Simulation summary

C at the Σ3 (112)[11̄0] coherent twin boundary in bcc W, areal solute density 1.36 atoms/nm² by RPBE (remark: the same calculation in r2SCAN missed its lab check) => strongest-binding-site segregation energy, relative to the most stable site in bulk W (negative if bound) -1.56 eV